1. LiLaP4O12 [C2/c]: HSE high-frequency dielectric constant 2.53, refractive index n 1.59, birefringence Δn 0.010, below-gap reflectance 0.052, optical polarizability 19.0 Å³ per formula unit
2. SnBr2 [P6_3/m]: r²SCAN+rVV10 phonon cut-off frequency ν_max 182 1/cm, mean phonon frequency 88 1/cm, ΘD from the first moment of the phonon DOS 169 K, largest gap in the phonon spectrum 0 1/cm, zero-point energy (ZPE) 16.4 meV atom⁻¹, constant-volume specific heat capacity at 298 K 0.264 J/g·K